First-principles data

The band of the C-C stretch of CH bonded to two C and Ru (mixed with the bend of CH bonded to two C and Ru; the higher in wavenumber of 2 such; 2 modes per cell) at the reacting site before the step O-Ru(C5H5)* + HCOOH → O-Ru(O2CH)* + CpH (earlier: RuCp2 binds at O-H and loses Cp as CpH) on α-cristobalite SiO₂(101) surface with 4.9 single silanol groups per nm² (1.6 nm² cell) was studied in r2SCAN+rVV10 (remark: such values missed their lab check in r2SCAN+rVV10), where its intensity-weighted harmonic frequency ΣI_iω_i/ΣI_i equals 1370 cm-1 and its ω_harm (D in place of H) equals 1343 cm-1.
Within r2SCAN on r2SCAN+rVV10 geometries, a surface O atom (bonded to Hf, and to C of the adsorbate; accepting an H bond from O; 1.4 Å below the adsorbate-free surface's top heavy atom) beside reacted CF2 (turned into CHF2 (with H from the slab, on Hf and O)) on amorphous HfO₂ surface at a coverage of 6.7 OH per nm² (coverage 0.84 per nm²) (remark: one small patch, and a learned potential made the glass; other products may be lower) is found to have a ground-state partial charge on O from Bader analysis of -1.28 e and a Bader charge on core-ionised O, counting the hole's positive charge of -0.72 e.